formula	system	functional	remark	result
amorphous HfO2 with 6.7 OH per nm²	(cyclopentadienyl)tris(dimethylamido)zirconium adsorbed on a full inhibitor layer of aniline (bound by aniline + OH* → C6H6N* + H2O; 4.2 per nm²), 1.19 nm² cell	transition-state theory on ωB97M-V//r²SCAN+rVV10	not checked against measurements; one patch of a glass that a learned potential made; with estimated vibrations	Arrhenius activation energy of molecular desorption (250 °C) 0.75 eV; log10 of the rate constant of molecular desorption in s⁻¹ (150 °C) 10.1; log10 of the rate constant of molecular desorption in s⁻¹ (250 °C) 11.8; log10 of the rate constant of molecular desorption in s⁻¹ (350 °C) 12.9
bare Cu(111) surface	reaction [C2H2N3]* + Ru(tmm)(CO)3 → [C2H2N3]Ru(tmm)(CO)2* + CO (Ru(tmm)(CO)3 = tricarbonyl(trimethylenemethane)ruthenium) at a full inhibitor layer of 1,2,4-triazole (bound by triazole → C2H2N3* + ½ H2; 5.4 per nm²), less one molecule per cell,, 1.48 nm² surface unit cell, gas-phase pressure of 10 Pa	transition-state theory on optB88-vdW//r²SCAN+rVV10	not checked against measurements; a spectator ligand has slipped on or left its metal; an unconfirmed saddle; its electronic state is in doubt; the top may be a constrained point on the way into the layer; with estimated vibrations	log10 of the net rate per site in s⁻¹, ignoring competing reactions (150 °C) -9.8; log10 of the net rate per site in s⁻¹, ignoring competing reactions (250 °C) -8.1; log10 of the net rate per site in s⁻¹, ignoring competing reactions (350 °C) -7.0